Computed values

Compound & Case & Method & Remark & Coverage-induced change in adsorption energy from the clean surface (positive if weaker) [eV] \\
\hline
SiH2I/Si-terminated Mo3Si(110) with an Br precoverage of 7.4 nm⁻² & 1.35 nm² cell & optB88-vdW//rev-vdW-DF2 & the same calculation in rev-vdW-DF2 missed its lab check on clean surfaces; the layer rearranges into a higher form than its reference, and a lower one may exist; an adsorbed state may be short-lived & 1.65 \\
BH3 adsorbed on Ir(211) already carrying 14.6 F adatoms per square nanometre & 1.09 nm² cell & r2SCAN+rVV10//rev-vdW-DF2 & the same calculation in rev-vdW-DF2 missed its lab check on clean surfaces; the layer rearranges into a higher form than its reference, and a lower one may exist; an adsorbed state may be short-lived; the layer has a lower arrangement that the search missed & 0.47 \\